Crystal & Symmetry & Method & Remark & ΔH$_f$ [eV atom⁻¹] \\
\hline
trigonal Lu$_2$InGaC$_2$O$_2$ & P3m1, no. 156 & WC & doubtful: it includes the strain energy of another functional's geometry & -1.24 \\
orthorhombic Ti-Nb-Pt compound Ti$_2$NbPt$_3$ & Amm2, no. 38 & PET-OMat-S (machine-learned potential) & - & -0.51 \\